| Crystal | Symmetry | Theory | Remark | Energy of formation [eV/atom] | expt. |
|---|---|---|---|---|---|
| ferrosilite (ferrous metasilicate) | No. 61 | rev-vdW-DF2 | it relaxed far from the starting structure | -2.12 | formation enthalpy -1195.2 kJ/mol (ferrosilite, 298.15 K) |
| spinel manganese ferrite | No. 227 | PBE+U | - | -1.79 | formation enthalpy -1226.3 kJ/mol (298 K) |
| B6P | R-3m | r2SCANh | - | -0.33 | formation enthalpy -129.7 kJ/mol (298 K, from white phosphorus; uncertainty up to 25 kcal/mol; assumed Debye temperature used, vapour equilibrium) |
| La₃CuO₂S₃ | No. 62 | r2SCANh | - | -2.74 | - |